Relaxed structures from a DFT study of P on Si's site at the threading edge (a-type) dislocation in SiC (P63mc)

They can include metastable forms and reference structures, such as a clean host or a free molecule. Learned potentials proposed many of the starting structures, and made any amorphous part.

The defect in the dipole's cell (C240PSi239, charge -1), relaxed in r2SCAN:
480
Lattice="13.9724 -16.1839 0.0157 16.7774 16.1839 -0.0009 0 0 10.0766" pbc="T T T"
Si 7.483 -5.982 0.006
Si 19.757 -5.721 0.013
Si 3.009 -3.275 0.007
Si 8.903 -3.334 0.009
Si 11.852 -3.199 0.009
Si 14.898 -3.141 0.008
Si 18.037 -3.036 0.012
Si 24.574 -3.048 0.015
Si 21.315 -2.882 0.017
Si 9.946 -0.524 0.007
Si 12.96 -0.445 0.007
Si 16.016 -0.383 0.013
Si 26.501 -0.406 0.015
Si 23.356 -0.303 0.04
Si 4.05 2.113 0.009
Si 7.649 2.101 0.022
Si 22.559 2.517 0.025
Si 24.181 5.04 0.008
Si 18.184 5.113 0.008
Si 21.185 5.179 0.019
Si 19.652 7.715 0.006
Si 22.725 7.672 0.006
Si 21.201 10.238 0.004
Si 18.173 10.338 0.003
Si 16.812 13.042 0.001
Si 13.746 13.078 -0.001
Si 4.806 -0.774 0.077
Si 7.112 -0.804 0.112
Si 19.12 -0.257 0.088
C 19.761 2.514 1.849
C 14.849 -13.964 1.899
C 10.429 -11.254 1.889
C 13.498 -11.273 1.897
C 16.631 -11.306 1.907
C 8.994 -8.603 1.885
C 12.037 -8.607 1.893
C 15.118 -8.584 1.9
C 18.236 -8.552 1.906
C 21.332 -8.527 1.908
C 7.481 -6.017 1.878
C 10.501 -5.968 1.888
C 13.529 -5.905 1.896
C 16.618 -5.836 1.899
C 19.763 -5.7 1.911
C 22.892 -5.724 1.907
C 5.957 -3.478 1.851
C 8.905 -3.369 1.885
C 3.024 -3.27 1.889
C 11.848 -3.227 1.897
C 14.879 -3.166 1.899
C 24.623 -3.077 1.907
C 18.007 -3.042 1.906
C 21.37 -2.846 1.9
C 7.293 -0.764 1.937
C 4.676 -0.684 1.927
C 1.841 -0.495 1.875
C 10.026 -0.546 1.886
C 12.953 -0.456 1.891
C 15.941 -0.395 1.896
C 26.562 -0.416 1.901
C 29.603 -0.446 1.897
C 23.531 -0.318 1.896
C 18.871 -0.128 1.9
C 4.108 2.1 1.896
C 7.503 2.06 1.904
C 10.772 2.216 1.893
C 28.521 2.25 1.891
C 13.873 2.299 1.883
C 25.506 2.306 1.88
C 16.838 2.404 1.863
C 22.581 2.45 1.881
C 5.82 4.823 1.892
C 8.975 4.893 1.9
C 12.1 4.978 1.891
C 15.155 5.038 1.882
C 24.186 5.011 1.882
C 18.167 5.086 1.88
C 21.183 5.112 1.886
C 22.721 7.635 1.88
C 10.466 7.683 1.892
C 13.563 7.699 1.887
C 16.615 7.708 1.884
C 19.653 7.68 1.882
C 21.2 10.208 1.876
C 18.18 10.323 1.885
C 12.057 10.388 1.888
C 15.141 10.372 1.886
C 16.821 13.027 1.888
C 13.77 13.058 1.889
Si 13.214 -14.861 2.526
Si 11.921 -12.163 2.524
Si 15.02 -12.181 2.522
Si 10.499 -9.497 2.524
Si 13.567 -9.492 2.525
Si 16.675 -9.483 2.525
Si 19.791 -9.495 2.524
Si 8.999 -6.868 2.524
Si 5.946 -6.832 2.523
Si 12.03 -6.839 2.525
Si 15.098 -6.778 2.525
Si 18.22 -6.69 2.526
Si 21.326 -6.652 2.529
Si 4.449 -4.258 2.516
Si 7.453 -4.301 2.516
Si 10.42 -4.216 2.523
Si 13.411 -4.118 2.525
Si 16.511 -4.021 2.527
Si 26.135 -4.006 2.534
Si 22.944 -3.867 2.543
Si 19.729 -3.788 2.538
Si 5.975 -1.777 2.511
Si 8.725 -1.623 2.521
Si 3.192 -1.507 2.534
Si 11.563 -1.439 2.521
Si 14.542 -1.375 2.52
Si 24.933 -1.302 2.534
Si 28.016 -1.348 2.53
Si 17.635 -1.244 2.529
Si 5.714 0.976 2.47
Si 9.285 1.178 2.505
Si 2.373 1.255 2.504
Si 12.436 1.319 2.513
Si 15.468 1.385 2.512
Si 23.946 1.441 2.518
Si 26.931 1.352 2.526
Si 18.38 1.533 2.49
Si 4.212 3.92 2.5
Si 7.42 3.901 2.5
Si 10.591 4.022 2.51
Si 13.68 4.088 2.513
Si 25.648 4.066 2.521
Si 16.696 4.153 2.511
Si 19.694 4.226 2.521
Si 22.649 4.173 2.529
Si 8.927 6.734 2.514
Si 24.228 6.744 2.523
Si 12.032 6.783 2.516
Si 15.099 6.807 2.517
Si 18.133 6.822 2.521
Si 21.181 6.824 2.527
Si 19.666 9.403 2.523
Si 10.472 9.512 2.516
Si 13.585 9.484 2.518
Si 16.642 9.463 2.52
Si 15.259 12.144 2.519
Si 18.269 12.073 2.522
Si 17.069 14.803 2.516
Si 21.791 -0.952 2.606
Si 21.127 1.463 2.584
C 5.958 -1.865 4.329
C 13.258 -14.866 4.426
C 11.941 -12.171 4.42
C 15.037 -12.185 4.423
C 10.506 -9.506 4.416
C 13.575 -9.498 4.421
C 16.679 -9.488 4.427
C 19.792 -9.513 4.434
C 9.002 -6.879 4.408
C 12.03 -6.851 4.417
C 5.944 -6.838 4.404
C 15.095 -6.784 4.426
C 18.219 -6.703 4.433
C 21.327 -6.676 4.436
C 4.444 -4.284 4.389
C 7.455 -4.331 4.393
C 10.418 -4.242 4.406
C 13.392 -4.131 4.42
C 16.497 -4.025 4.432
C 26.163 -4.013 4.435
C 19.734 -3.812 4.443
C 8.756 -1.701 4.402
C 3.235 -1.529 4.409
C 11.531 -1.466 4.417
C 14.515 -1.393 4.416
C 28.058 -1.358 4.426
C 17.621 -1.253 4.426
C 24.963 -1.305 4.428
C 21.878 -1.228 4.406
C 5.654 1.056 4.415
C 9.258 1.176 4.423
C 2.408 1.259 4.416
C 12.382 1.308 4.419
C 26.969 1.345 4.421
C 15.407 1.373 4.414
C 23.963 1.417 4.409
C 18.308 1.581 4.388
C 21.076 1.625 4.403
C 4.214 3.927 4.41
C 7.411 3.872 4.414
C 10.577 4.008 4.414
C 13.659 4.073 4.414
C 25.661 4.054 4.415
C 16.671 4.154 4.408
C 22.66 4.19 4.407
C 19.657 4.28 4.406
C 8.922 6.715 4.418
C 24.233 6.746 4.409
C 12.03 6.767 4.416
C 15.093 6.802 4.412
C 18.119 6.834 4.406
C 21.178 6.829 4.404
C 19.663 9.397 4.401
C 10.486 9.483 4.421
C 13.595 9.477 4.415
C 16.646 9.462 4.408
C 15.284 12.136 4.411
C 18.287 12.065 4.402
C 17.116 14.788 4.412
C 22.981 -3.948 4.451
Si 19.029 -0.078 4.926
Si 14.874 -13.971 5.046
Si 10.436 -11.268 5.044
Si 13.509 -11.282 5.043
Si 16.636 -11.31 5.039
Si 8.996 -8.613 5.044
Si 12.04 -8.617 5.044
Si 15.12 -8.588 5.043
Si 18.238 -8.56 5.043
Si 21.332 -8.537 5.045
Si 7.479 -6.036 5.043
Si 10.497 -5.984 5.044
Si 13.522 -5.912 5.044
Si 16.616 -5.834 5.044
Si 22.911 -5.757 5.048
Si 19.765 -5.709 5.04
Si 5.954 -3.523 5.047
Si 8.898 -3.425 5.049
Si 3.048 -3.284 5.035
Si 11.825 -3.242 5.043
Si 14.858 -3.167 5.042
Si 24.638 -3.075 5.046
Si 18.008 -3.022 5.041
Si 21.433 -2.896 5.041
Si 4.792 -0.701 5.002
Si 12.913 -0.471 5.044
Si 15.939 -0.395 5.034
Si 26.584 -0.427 5.043
Si 23.449 -0.343 5.014
Si 7.498 2.018 5.038
Si 4.106 2.114 5.021
Si 10.751 2.208 5.037
Si 28.544 2.237 5.046
Si 13.844 2.279 5.039
Si 25.503 2.279 5.043
Si 16.808 2.389 5.041
Si 22.554 2.422 5.016
Si 19.715 2.545 5.013
Si 5.819 4.812 5.029
Si 8.968 4.87 5.026
Si 12.092 4.962 5.033
Si 15.144 5.026 5.036
Si 24.189 5.002 5.041
Si 18.143 5.096 5.036
Si 21.177 5.101 5.029
Si 22.718 7.626 5.041
Si 10.471 7.665 5.032
Si 13.563 7.691 5.036
Si 16.611 7.708 5.038
Si 19.649 7.673 5.039
Si 21.198 10.194 5.041
Si 18.187 10.317 5.037
Si 12.067 10.383 5.036
Si 15.151 10.369 5.037
Si 16.851 13.02 5.036
Si 13.798 13.056 5.034
Si 7.271 -1.024 5.098
Si 9.965 -0.563 5.063
Si 1.913 -0.504 5.056
Si 29.652 -0.455 5.053
C 14.864 -13.966 6.94
C 10.436 -11.25 6.93
C 13.503 -11.269 6.933
C 16.628 -11.303 6.935
C 9.002 -8.585 6.925
C 12.039 -8.597 6.931
C 15.118 -8.58 6.936
C 18.236 -8.566 6.943
C 21.333 -8.539 6.945
C 7.484 -6.003 6.918
C 10.495 -5.95 6.926
C 13.523 -5.895 6.934
C 16.62 -5.833 6.942
C 19.755 -5.727 6.944
C 5.954 -3.501 6.908
C 8.871 -3.352 6.915
C 3.041 -3.281 6.905
C 11.817 -3.219 6.927
C 14.866 -3.159 6.934
C 24.599 -3.06 6.948
C 18.016 -3.038 6.943
C 5.132 -0.784 6.876
C 6.774 -0.809 6.889
C 2.035 -0.509 6.939
C 9.808 -0.549 6.94
C 12.876 -0.465 6.931
C 29.676 -0.451 6.941
C 15.926 -0.409 6.92
C 26.59 -0.421 6.935
C 23.514 -0.332 6.911
C 19.009 -0.249 6.879
C 4.106 2.116 6.925
C 7.584 2.092 6.936
C 10.794 2.23 6.933
C 28.538 2.246 6.935
C 13.874 2.294 6.93
C 25.511 2.3 6.93
C 16.863 2.368 6.928
C 19.749 2.542 6.927
C 22.614 2.537 6.896
C 5.83 4.803 6.931
C 8.993 4.905 6.923
C 12.109 4.986 6.926
C 15.164 5.033 6.924
C 24.2 5.045 6.922
C 18.165 5.104 6.918
C 21.175 5.163 6.903
C 10.47 7.685 6.929
C 13.567 7.705 6.927
C 16.616 7.72 6.922
C 19.647 7.704 6.915
C 22.721 7.662 6.918
C 21.197 10.219 6.914
C 18.183 10.334 6.917
C 12.055 10.399 6.93
C 15.148 10.383 6.925
C 16.848 13.032 6.92
C 13.78 13.066 6.925
C 22.884 -5.732 6.952
C 21.322 -2.87 6.959
Si 4.579 -2.494 7.547
P 20.131 0.914 7.539
Si 16.52 -13.107 7.568
Si 13.353 -13.049 7.566
Si 11.986 -10.37 7.564
Si 15.082 -10.384 7.564
Si 18.229 -10.421 7.565
Si 8.958 -10.322 7.566
Si 7.487 -7.72 7.565
Si 10.519 -7.707 7.565
Si 13.567 -7.687 7.564
Si 16.665 -7.657 7.564
Si 19.778 -7.595 7.565
Si 22.878 -7.578 7.571
Si 5.957 -5.186 7.565
Si 8.962 -5.099 7.568
Si 11.968 -5.004 7.563
Si 15.027 -4.956 7.563
Si 18.143 -4.862 7.563
Si 24.488 -4.858 7.569
Si 21.317 -4.758 7.57
Si 7.343 -2.548 7.57
Si 10.248 -2.331 7.564
Si 13.261 -2.254 7.562
Si 16.338 -2.188 7.562
Si 26.251 -2.193 7.568
Si 19.539 -2.051 7.558
Si 23.068 -2.082 7.572
Si 3.756 0.342 7.566
Si 8.09 0.338 7.586
Si 0.558 0.446 7.559
Si 11.238 0.453 7.568
Si 14.305 0.515 7.563
Si 25.147 0.537 7.564
Si 28.202 0.478 7.569
Si 17.307 0.606 7.554
Si 22.335 0.866 7.565
Si 5.839 2.932 7.568
Si 9.125 3.096 7.557
Si 12.279 3.194 7.559
Si 27.066 3.169 7.565
Si 15.318 3.257 7.563
Si 24.119 3.314 7.564
Si 18.243 3.379 7.575
Si 21.202 3.481 7.569
Si 7.388 5.784 7.552
Si 10.521 5.866 7.554
Si 13.615 5.919 7.556
Si 22.711 5.948 7.565
Si 16.645 5.966 7.561
Si 19.658 5.988 7.564
Si 21.188 8.505 7.561
Si 12.021 8.601 7.555
Si 15.099 8.611 7.558
Si 18.143 8.589 7.559
Si 19.728 11.157 7.557
Si 13.634 11.287 7.555
Si 16.704 11.262 7.556
Si 18.423 13.901 7.556
Si 15.379 13.959 7.554
C 8.947 -10.316 9.448
C 7.489 -7.702 9.444
C 5.961 -5.154 9.436
C 4.522 -2.479 9.43
C 7.399 -2.506 9.436
C 3.568 0.37 9.435
C 8.284 0.377 9.442
C 11.341 0.476 9.449
C 17.436 0.613 9.433
C 22.023 0.84 9.431
C 20.39 0.88 9.381
C 15.358 3.276 9.442
C 24.086 3.314 9.437
C 18.29 3.388 9.433
C 21.199 3.516 9.427
C 16.656 5.976 9.446
C 19.664 6.005 9.442
C 22.715 5.966 9.441
C 21.194 8.519 9.443
C 18.14 8.598 9.446
C 19.715 11.163 9.447
C 18.375 13.913 9.447
C 15.335 13.968 9.449
C 14.436 -15.724 9.459
C 16.493 -13.097 9.471
C 13.32 -13.037 9.461
C 11.975 -10.361 9.457
C 15.071 -10.378 9.465
C 18.228 -10.423 9.472
C 10.52 -7.698 9.453
C 13.567 -7.677 9.461
C 16.666 -7.655 9.466
C 19.776 -7.588 9.473
C 22.877 -7.573 9.474
C 8.978 -5.081 9.45
C 11.982 -4.988 9.459
C 15.04 -4.947 9.462
C 18.148 -4.861 9.467
C 24.478 -4.854 9.47
C 21.313 -4.758 9.477
C 10.296 -2.306 9.454
C 13.306 -2.237 9.459
C 16.38 -2.177 9.465
C 26.211 -2.185 9.469
C 23.029 -2.083 9.475
C 19.569 -2.042 9.483
C 14.385 0.533 9.453
C 28.128 0.489 9.46
C 25.032 0.551 9.456
C 5.842 2.891 9.466
C 9.155 3.113 9.464
C 12.316 3.212 9.455
C 27.034 3.183 9.45
C 7.389 5.784 9.459
C 10.53 5.878 9.458
C 13.627 5.931 9.451
C 12.02 8.608 9.454
C 15.097 8.619 9.45
C 13.618 11.294 9.452
C 16.689 11.272 9.45
Si 14.815 -13.96 10.085
Si 13.483 -11.263 10.083
Si 16.613 -11.297 10.085
Si 10.416 -11.242 10.082
Si 8.994 -8.58 10.083
Si 12.034 -8.59 10.082
Si 15.114 -8.573 10.082
Si 18.236 -8.559 10.084
Si 21.333 -8.528 10.087
Si 10.503 -5.942 10.083
Si 13.533 -5.883 10.082
Si 16.627 -5.825 10.081
Si 22.879 -5.72 10.088
Si 5.954 -3.438 10.065
Si 1.905 -0.497 10.069
Si 29.596 -0.441 10.088
Si 10.849 2.244 10.079
Si 13.932 2.308 10.075
Si 25.461 2.31 10.081
Si 28.489 2.254 10.083
Si 16.923 2.376 10.071
Si 19.808 2.567 10.082
Si 5.83 4.804 10.069
Si 9.008 4.919 10.077
Si 12.128 4.999 10.075
Si 15.183 5.044 10.075
Si 10.474 7.697 10.073
Si 13.57 7.714 10.074
Si 16.619 7.725 10.078
Si 12.044 10.409 10.073
Si 15.135 10.391 10.076

The defect in the dipole's cell (C240PSi239, charge -1), relaxed in r2SCAN:
480
Lattice="13.9724 -16.1839 0.0157 16.7774 16.1839 -0.0009 0 0 10.0766" pbc="T T T"
Si 7.483 -5.983 0.006
Si 3.007 -3.277 0.007
Si 8.9 -3.333 0.009
Si 11.849 -3.199 0.008
Si 9.941 -0.523 0.006
Si 16.016 -0.386 0.008
Si 26.505 -0.407 0.014
Si 23.358 -0.297 0.032
Si 4.052 2.11 0.01
Si 7.65 2.101 0.022
Si 21.187 5.174 0.013
Si 19.653 7.711 0.005
Si 22.727 7.671 0.006
Si 18.172 10.335 0.002
Si 16.811 13.04 0.001
Si 4.802 -0.777 0.077
Si 7.105 -0.804 0.111
Si 19.144 -0.266 0.1
C 14.85 -13.966 1.898
C 10.43 -11.254 1.89
C 13.499 -11.276 1.897
C 16.633 -11.309 1.906
C 8.997 -8.602 1.885
C 12.037 -8.608 1.893
C 15.117 -8.588 1.899
C 18.236 -8.555 1.904
C 21.333 -8.527 1.907
C 7.481 -6.017 1.878
C 10.499 -5.966 1.888
C 13.526 -5.907 1.895
C 16.613 -5.843 1.897
C 19.761 -5.702 1.909
C 22.891 -5.724 1.905
C 5.954 -3.481 1.85
C 8.9 -3.365 1.886
C 3.021 -3.273 1.888
C 11.843 -3.226 1.896
C 14.873 -3.169 1.897
C 17.998 -3.054 1.901
C 24.62 -3.073 1.905
C 21.367 -2.847 1.898
C 7.281 -0.759 1.939
C 4.67 -0.69 1.926
C 1.837 -0.497 1.875
C 10.019 -0.543 1.885
C 12.947 -0.456 1.889
C 15.934 -0.4 1.891
C 26.553 -0.415 1.901
C 29.599 -0.447 1.897
C 23.501 -0.311 1.9
C 18.877 -0.164 1.909
C 4.112 2.096 1.895
C 7.51 2.06 1.904
C 10.778 2.218 1.892
C 28.519 2.249 1.892
C 13.882 2.297 1.882
C 25.499 2.309 1.881
C 16.863 2.393 1.865
C 19.794 2.503 1.882
C 22.572 2.464 1.899
C 5.822 4.821 1.892
C 8.978 4.893 1.9
C 12.104 4.977 1.89
C 15.162 5.032 1.883
C 24.192 5.015 1.881
C 18.173 5.078 1.878
C 21.185 5.114 1.884
C 22.722 7.636 1.881
C 10.468 7.683 1.891
C 13.565 7.697 1.887
C 16.617 7.704 1.884
C 19.653 7.678 1.882
C 21.199 10.206 1.876
C 18.178 10.321 1.884
C 12.057 10.388 1.887
C 15.141 10.37 1.886
C 16.82 13.025 1.887
C 13.768 13.058 1.887
Si 13.214 -14.863 2.526
Si 11.923 -12.164 2.525
Si 15.022 -12.183 2.522
Si 10.5 -9.496 2.525
Si 13.567 -9.495 2.525
Si 16.675 -9.487 2.524
Si 19.792 -9.497 2.523
Si 8.999 -6.867 2.525
Si 5.946 -6.832 2.524
Si 12.028 -6.84 2.525
Si 15.095 -6.784 2.524
Si 18.218 -6.694 2.525
Si 21.324 -6.653 2.528
Si 4.446 -4.26 2.517
Si 7.451 -4.302 2.517
Si 10.416 -4.214 2.523
Si 13.406 -4.12 2.524
Si 16.503 -4.031 2.523
Si 26.134 -4.005 2.533
Si 22.945 -3.869 2.542
Si 19.718 -3.793 2.536
Si 5.968 -1.782 2.512
Si 8.717 -1.618 2.522
Si 3.187 -1.511 2.533
Si 11.557 -1.438 2.52
Si 14.534 -1.377 2.516
Si 17.619 -1.259 2.516
Si 24.921 -1.3 2.536
Si 28.011 -1.349 2.53
Si 5.727 0.964 2.468
Si 9.291 1.184 2.504
Si 2.375 1.252 2.504
Si 12.441 1.32 2.512
Si 15.478 1.382 2.509
Si 23.953 1.438 2.528
Si 26.929 1.353 2.527
Si 18.395 1.496 2.499
Si 4.215 3.916 2.498
Si 7.424 3.9 2.499
Si 10.595 4.023 2.509
Si 13.685 4.086 2.513
Si 16.704 4.145 2.512
Si 25.651 4.069 2.524
Si 19.699 4.24 2.535
Si 22.656 4.204 2.539
Si 8.928 6.734 2.513
Si 24.232 6.75 2.524
Si 12.034 6.782 2.516
Si 15.102 6.803 2.518
Si 18.135 6.818 2.522
Si 21.181 6.827 2.527
Si 19.665 9.401 2.523
Si 10.472 9.512 2.516
Si 13.585 9.483 2.517
Si 16.641 9.46 2.52
Si 15.257 12.142 2.518
Si 18.267 12.07 2.522
Si 17.066 14.801 2.516
Si 21.793 -0.983 2.616
P 21.162 1.554 2.594
C 5.954 -1.869 4.329
C 21.113 1.727 4.318
C 13.262 -14.867 4.426
C 11.944 -12.172 4.421
C 15.039 -12.187 4.423
C 10.508 -9.505 4.417
C 13.575 -9.501 4.421
C 16.679 -9.491 4.427
C 19.793 -9.514 4.433
C 9.002 -6.876 4.408
C 12.027 -6.852 4.416
C 5.944 -6.837 4.404
C 15.09 -6.791 4.424
C 18.217 -6.706 4.432
C 21.326 -6.674 4.435
C 4.442 -4.286 4.389
C 7.453 -4.331 4.393
C 10.413 -4.241 4.406
C 13.384 -4.135 4.419
C 16.485 -4.039 4.428
C 26.162 -4.013 4.433
C 22.976 -3.939 4.449
C 19.726 -3.808 4.44
C 8.748 -1.697 4.402
C 3.232 -1.532 4.408
C 11.521 -1.466 4.415
C 14.496 -1.399 4.413
C 28.061 -1.359 4.425
C 17.572 -1.284 4.409
C 24.97 -1.303 4.427
C 21.89 -1.2 4.401
C 5.661 1.05 4.414
C 9.26 1.179 4.422
C 2.411 1.256 4.415
C 12.382 1.308 4.417
C 26.975 1.346 4.421
C 15.41 1.371 4.413
C 23.975 1.422 4.412
C 18.314 1.57 4.395
C 4.217 3.924 4.409
C 7.413 3.872 4.413
C 10.578 4.009 4.414
C 13.661 4.072 4.413
C 25.666 4.057 4.418
C 16.674 4.15 4.41
C 22.674 4.215 4.411
C 19.656 4.287 4.406
C 8.922 6.716 4.417
C 12.03 6.767 4.416
C 15.094 6.799 4.412
C 18.118 6.833 4.406
C 21.179 6.831 4.404
C 24.239 6.754 4.41
C 19.662 9.396 4.401
C 10.484 9.486 4.42
C 13.594 9.476 4.415
C 16.645 9.461 4.408
C 15.283 12.135 4.41
C 18.286 12.062 4.401
C 17.116 14.786 4.411
Si 14.878 -13.973 5.046
Si 10.441 -11.267 5.046
Si 13.511 -11.284 5.043
Si 16.638 -11.313 5.038
Si 9 -8.608 5.045
Si 12.04 -8.617 5.044
Si 15.119 -8.592 5.042
Si 18.238 -8.562 5.043
Si 21.332 -8.537 5.044
Si 7.479 -6.035 5.044
Si 10.496 -5.982 5.044
Si 13.518 -5.915 5.043
Si 16.609 -5.843 5.044
Si 22.908 -5.752 5.047
Si 19.762 -5.71 5.04
Si 5.951 -3.526 5.047
Si 8.893 -3.422 5.049
Si 3.046 -3.287 5.035
Si 11.819 -3.242 5.042
Si 14.848 -3.174 5.04
Si 24.64 -3.073 5.047
Si 17.99 -3.043 5.044
Si 21.429 -2.881 5.041
Si 4.788 -0.705 5.002
Si 12.9 -0.472 5.045
Si 15.904 -0.399 5.039
Si 26.591 -0.427 5.045
Si 23.466 -0.339 5.024
Si 18.873 -0.101 4.993
Si 7.502 2.019 5.037
Si 4.11 2.11 5.02
Si 10.753 2.21 5.037
Si 28.549 2.237 5.047
Si 13.844 2.279 5.039
Si 25.515 2.283 5.049
Si 16.807 2.389 5.049
Si 22.59 2.456 5.022
Si 19.716 2.551 5.022
Si 5.821 4.811 5.029
Si 8.97 4.871 5.026
Si 12.093 4.963 5.033
Si 15.145 5.023 5.037
Si 24.202 5.016 5.048
Si 18.143 5.098 5.043
Si 21.178 5.106 5.039
Si 22.72 7.628 5.043
Si 10.47 7.666 5.032
Si 13.564 7.69 5.036
Si 16.61 7.707 5.038
Si 19.649 7.673 5.04
Si 21.196 10.192 5.041
Si 18.186 10.315 5.037
Si 12.067 10.383 5.035
Si 15.151 10.368 5.037
Si 16.85 13.018 5.036
Si 13.798 13.055 5.033
Si 7.263 -1.02 5.097
Si 9.958 -0.561 5.063
Si 1.913 -0.506 5.056
Si 29.654 -0.457 5.053
C 14.867 -13.968 6.94
C 10.44 -11.25 6.932
C 13.505 -11.272 6.933
C 16.63 -11.305 6.934
C 9.005 -8.584 6.926
C 12.04 -8.599 6.931
C 15.117 -8.585 6.936
C 18.236 -8.569 6.942
C 21.334 -8.54 6.944
C 7.484 -6.003 6.918
C 10.493 -5.949 6.926
C 13.52 -5.898 6.933
C 16.613 -5.845 6.941
C 19.753 -5.73 6.942
C 5.952 -3.503 6.909
C 8.868 -3.352 6.915
C 3.04 -3.284 6.905
C 11.812 -3.219 6.926
C 14.857 -3.164 6.932
C 17.999 -3.066 6.942
C 24.603 -3.063 6.947
C 5.13 -0.786 6.876
C 6.768 -0.81 6.889
C 2.037 -0.511 6.938
C 9.801 -0.548 6.94
C 12.865 -0.465 6.931
C 29.682 -0.453 6.941
C 15.904 -0.412 6.923
C 26.606 -0.421 6.936
C 18.941 -0.309 6.864
C 23.559 -0.338 6.914
C 4.109 2.114 6.924
C 7.585 2.091 6.934
C 10.794 2.231 6.933
C 28.543 2.246 6.935
C 13.875 2.293 6.93
C 25.519 2.299 6.935
C 16.865 2.362 6.931
C 22.625 2.534 6.891
C 19.748 2.567 6.893
C 5.831 4.802 6.93
C 8.994 4.904 6.922
C 12.11 4.986 6.926
C 15.165 5.03 6.926
C 24.208 5.048 6.927
C 18.159 5.109 6.923
C 21.183 5.164 6.908
C 10.47 7.686 6.928
C 13.568 7.704 6.927
C 16.615 7.72 6.922
C 19.648 7.702 6.916
C 22.725 7.663 6.919
C 21.196 10.217 6.914
C 18.183 10.332 6.917
C 12.056 10.397 6.93
C 15.147 10.382 6.924
C 16.848 13.03 6.92
C 13.782 13.065 6.924
C 22.883 -5.731 6.95
C 21.318 -2.865 6.953
Si 4.577 -2.496 7.546
Si 19.513 -2.055 7.55
Si 22.328 0.833 7.546
Si 20.114 0.878 7.547
Si 13.356 -13.05 7.566
Si 16.523 -13.109 7.567
Si 11.989 -10.371 7.565
Si 15.083 -10.388 7.563
Si 18.23 -10.424 7.564
Si 8.963 -10.321 7.568
Si 7.488 -7.719 7.565
Si 10.521 -7.706 7.565
Si 13.567 -7.689 7.563
Si 16.662 -7.664 7.563
Si 19.778 -7.597 7.564
Si 22.878 -7.577 7.569
Si 5.956 -5.187 7.565
Si 8.961 -5.098 7.568
Si 11.966 -5.004 7.562
Si 15.023 -4.961 7.562
Si 18.135 -4.876 7.561
Si 24.489 -4.86 7.567
Si 21.314 -4.754 7.566
Si 7.339 -2.548 7.57
Si 10.244 -2.33 7.564
Si 13.255 -2.255 7.56
Si 16.33 -2.195 7.56
Si 26.255 -2.192 7.566
Si 23.075 -2.076 7.569
Si 3.756 0.34 7.566
Si 8.085 0.337 7.585
Si 0.56 0.444 7.559
Si 11.232 0.453 7.567
Si 14.295 0.512 7.564
Si 25.157 0.53 7.564
Si 28.209 0.476 7.569
Si 17.304 0.589 7.555
Si 5.841 2.931 7.567
Si 9.127 3.096 7.556
Si 12.281 3.193 7.558
Si 27.071 3.168 7.566
Si 15.323 3.252 7.564
Si 24.121 3.311 7.562
Si 18.261 3.373 7.563
Si 21.194 3.464 7.553
Si 7.39 5.783 7.551
Si 10.522 5.866 7.553
Si 13.617 5.916 7.557
Si 22.714 5.947 7.565
Si 16.645 5.966 7.562
Si 19.66 5.984 7.563
Si 21.189 8.503 7.561
Si 12.022 8.599 7.555
Si 15.099 8.61 7.557
Si 18.143 8.587 7.558
Si 19.727 11.154 7.557
Si 13.635 11.286 7.554
Si 16.704 11.26 7.556
Si 18.423 13.899 7.555
Si 15.38 13.958 7.553
C 8.951 -10.315 9.45
C 7.491 -7.703 9.445
C 5.96 -5.156 9.436
C 4.52 -2.482 9.429
C 7.396 -2.506 9.437
C 3.567 0.368 9.434
C 8.278 0.376 9.442
C 11.336 0.476 9.448
C 17.438 0.605 9.435
C 22.04 0.839 9.443
C 20.406 0.865 9.439
C 15.365 3.272 9.445
C 24.09 3.314 9.443
C 18.307 3.375 9.437
C 21.202 3.511 9.424
C 16.661 5.971 9.447
C 19.667 6.002 9.442
C 22.718 5.965 9.442
C 21.194 8.517 9.443
C 18.141 8.595 9.446
C 19.714 11.161 9.447
C 16.689 11.269 9.45
C 18.374 13.911 9.446
C 15.335 13.966 9.449
C 14.437 -15.726 9.458
C 16.495 -13.099 9.471
C 13.322 -13.039 9.461
C 11.977 -10.362 9.457
C 15.073 -10.381 9.465
C 18.23 -10.426 9.472
C 10.521 -7.698 9.453
C 13.567 -7.679 9.46
C 16.665 -7.66 9.465
C 19.776 -7.591 9.472
C 22.877 -7.574 9.474
C 8.977 -5.08 9.451
C 11.981 -4.988 9.458
C 15.038 -4.95 9.46
C 18.144 -4.869 9.465
C 24.478 -4.855 9.468
C 21.312 -4.759 9.475
C 10.292 -2.305 9.453
C 13.302 -2.238 9.458
C 16.376 -2.182 9.461
C 26.212 -2.186 9.467
C 19.564 -2.054 9.478
C 23.03 -2.082 9.473
C 14.381 0.531 9.452
C 25.041 0.549 9.459
C 28.132 0.488 9.46
C 5.844 2.889 9.465
C 9.157 3.112 9.464
C 12.319 3.211 9.455
C 27.037 3.183 9.452
C 7.39 5.783 9.459
C 10.532 5.877 9.457
C 13.63 5.928 9.451
C 12.021 8.607 9.453
C 15.099 8.616 9.45
C 13.619 11.293 9.451
Si 14.817 -13.962 10.085
Si 13.485 -11.265 10.084
Si 16.614 -11.3 10.085
Si 10.419 -11.242 10.083
Si 8.996 -8.579 10.083
Si 12.035 -8.591 10.082
Si 15.114 -8.577 10.082
Si 18.236 -8.562 10.082
Si 21.334 -8.529 10.085
Si 10.502 -5.941 10.083
Si 13.532 -5.885 10.081
Si 16.624 -5.831 10.079
Si 19.754 -5.723 10.086
Si 22.878 -5.72 10.085
Si 5.951 -3.44 10.065
Si 14.895 -3.144 10.082
Si 18.033 -3.042 10.082
Si 24.573 -3.048 10.087
Si 21.31 -2.882 10.083
Si 1.905 -0.499 10.069
Si 12.957 -0.445 10.081
Si 29.597 -0.443 10.088
Si 10.851 2.244 10.078
Si 13.937 2.306 10.074
Si 25.465 2.308 10.078
Si 28.492 2.253 10.083
Si 16.935 2.366 10.066
Si 19.827 2.534 10.076
Si 22.561 2.511 10.085
Si 5.832 4.803 10.069
Si 9.01 4.919 10.076
Si 12.131 4.998 10.074
Si 15.188 5.039 10.075
Si 24.185 5.042 10.083
Si 18.191 5.103 10.08
Si 10.475 7.697 10.072
Si 13.572 7.712 10.074
Si 16.621 7.72 10.078
Si 21.2 10.236 10.08
Si 12.045 10.408 10.071
Si 15.136 10.388 10.075
Si 13.746 13.076 10.074
